{"formula": "diamond cubic silicon", "case": "Ir_{Si}, site fraction 1/54", "xc": "PET-OMat-S (machine-learned potential)", "substitution energy E_sub [eV]": 0.67}
{"formula": "NbSiSe", "sg": "P4/nmm", "case": "Ga substituting for Si, 1 in 8", "xc": "r²SCAN+D3(BJ)-ATM", "substitution energy E_sub [eV]": 0.44}